Simulation summary

amorphous InGaZnO4, In atom (bonded to 5 O; 2.41 Å from the defect) at an O vacancy holding two H (charge +2; as one H on metal and a hydroxyl; the missing O was bonded to 2 Ga and 1 Zn; nearest metals Ga at 2.0 Å, Zn at 2.1 Å, Ga at 2.5 Å, Ga at 3.1 Å and In at 3.4 Å) by HSE06 on r²SCAN geometries (remark: such values missed their lab check, which had only other elements; a learned potential made the glass) → nuclear quadrupole interaction constant C_Q(¹¹⁵In) 201 MHz